DFT results

compound & symmetry & method & result \\
\hline
ScMg$_{3}$Pt$_{4}$ & Pmma, no. 51 & r2SCAN & modulus of rigidity 38 GPa; Young's modulus 104 GPa \\
AlB2-type yttrium diboride (21$\bar{3}$1) surface & - & r2SCAN & surface energy per unit area 1.98 J/m² \\
V$_{5}$ReH$_{3}$ & Cm, no. 8 & r2SCAN & modulus of rigidity 88 GPa; Young's modulus 233 GPa \\
NdZn2Si2 & I4/mmm & r2SCAN & crystal density 6.09 g/cc; E$_{compound}$ − E$_{competing}$ phases 65 meV/atom; total DOS at the Fermi energy 0.31 per eV per atom \\